With r2SCAN, we obtain for Ba₃Hf₃P₄Sb₂ (space group P1̄) a theoretical bandgap energy of 0.0 eV.
Calculations on Cu2MnSiSe4 (space group I-42m) with PET-OMat-S+D3(BJ) (machine-learned potential) yield an isotropic shear modulus μ (Hill approximation) of 24.75 GPa, a Hill Young's modulus E_H of 66.62 GPa, a C11 of 94.69 GPa, a C12 of 68.12 GPa, a C13 of 58.99 GPa and a C33 of 89.61 GPa.
Calculations on AgGe₂Li₃O₆ (space group P2₁) with r2SCAN (remark: doubtful: the cell and its end members may not have kept one structure) yield an excess enthalpy over a mechanical mixture of P212121 Ag₂GeO₃ and P212121 Li₂GeO₃ of 11.18 meV/atom.
With PBEsol+D3(BJ), we obtain for BrCl₃CsCu₂Rb (space group Cm) an effective mass of electrons of 0.35 m₀.
With SG4, we obtain for AsBa (space group P6̄m2) a ΔE_f of -1.0 eV per atom.
With r2SCAN, we obtain for AlGaPSb (space group P4̄m2) (remark: without LO-TO splitting) a highest phonon wavenumber at q = 0 (without LO–TO splitting) of 404 cm-1.
Calculations on BaCu₃O₄ (space group Cmmm) (uniaxial ε_[001] = +4.5%, ε_⊥ = 0) with r2SCAN yield a largest local spin magnetic moment μ_spin of 0.566 μ_B and a uniaxial stress (tension positive) of 2.884 GPa.
Calculations on CNZr₄ (space group Cmmm) (under biaxial strain of +2% in the (010) plane) with HSE06 yield a theoretical bandgap energy of 0.0 eV.